First-principles data

MgRhP in P-62m; r2SCAN; Bader volume averaged over Mg sites: 5.3 Å3; Bader volume averaged over Rh sites: 18.4 Å3; Bader volume averaged over P sites: 20.0 Å3
BiInPd6 in P4/mmm, tetragonal; r2SCAN; Bader volume averaged over Pd sites: 16.5 Å3; Bader volume averaged over In sites: 14.8 Å3; Bader volume averaged over Bi sites: 18.3 Å3